* RhCl adsorbed on Si-terminated RhSi(011) (MnP type, axes b < a < c) carrying 7.6 preadsorbed Cl per nm², lateral cell area: 1.58 nm²: r²SCAN+rVV10//rev-vdW-DF2 (remark: the same calculation in rev-vdW-DF2 missed its lab check on clean surfaces; the surface itself rearranges; the layer rearranges into a higher form than its reference, and a lower one may exist) formation energy relative to Rh(s), HCl(g) and H$_2$(g) 0.20 eV